DFT results

r2SCAN gives the (105) surface of germanium (space group I-42d) (remark: may be polar) a γ_surf of 0.78 J/m². In experiments on Ge (Fd-3m), the surface energy is 1.06 J/m² ({111} implied). r2SCAN+rVV10 predicts that the (010) surface of Cs2Ag2PaTe4 (space group C222) (remark: may be polar) has a γ_surf of 0.56 J/m². r2SCAN gives the (130) surface of manganese tungsten nitride Mn₂WN₃ (space group Cm) (remark: may be polar) a γ_surf of 1.59 J/m². r2SCAN gives the (301) surface of LiTaNb2N4 (space group Pmma) a γ_surf of 2.35 J/m². r2SCAN+rVV10 predicts that the (001) surface of silver mercury tin telluride Ag₂HgSnTe₄ (space group I-42m) has a γ_surf of 0.31 J/m². r2SCAN predicts that the (001) surface of cesium strontium bromide (space group Pnma) has a γ_surf of 0.24 J/m². r2SCAN gives the (10-10) surface of Sc-Pt-Zn compound Sc₃PtZn₂ (space group P-3m1) a γ_surf of 1.50 J/m². r2SCAN+rVV10 predicts that the (112) surface of BeGeSb₂ (space group I-42d) (remark: may be polar) has a γ_surf of 0.88 J/m². r2SCAN+rVV10 predicts that the (100) surface of B1 cadmium(II) telluride has a γ_surf of 0.38 J/m². r2SCAN+rVV10 predicts that the (10-14) surface of TlH₃Br₄ (space group R-3c) has a γ_surf of 0.15 J/m². r2SCAN+rVV10 gives the (20-21) surface of scandium vanadium telluride ScVTe₂ (space group P-3m1) a γ_surf of 0.82 J/m². r2SCAN+rVV10 predicts that the (001) surface of Cs₈O(N₃)₃(SeO₄)F (space group P1) (remark: perhaps lowered by a distortion) has a γ_surf of 0.28 J/m². r2SCAN predicts that the (015) surface of tantalum manganese boride Ta₂MnB₄ (space group Immm) has a γ_surf of 2.78 J/m². r2SCAN gives the (11-23) surface of Mg9Nb7O24 (space group R3) a γ_surf of 1.38 J/m². r2SCAN predicts that the (103) surface of LiBe₄H₅(BH₄)₄ (space group I4) (remark: perhaps lowered by a distortion) has a γ_surf of 0.04 J/m². r2SCAN predicts that the (101) surface of neodymium zirconium vanadium oxide Nd₂ZrVO₆ (space group P2₁/c) has a γ_surf of 1.55 J/m².